compound	system	theory	net spin on the atom (in its Voronoi cell) [electrons]
monoclinic hafnium(IV) oxide	osmium substitutional on hafnium, charge +1, spin 3/2, about C1 symmetry, nucleus: Hf with 7 O at 2.03 to 2.33 Å, 3.37 Å from the atom with the most spin	DD-PBE0 on HSE06 geometries	0.006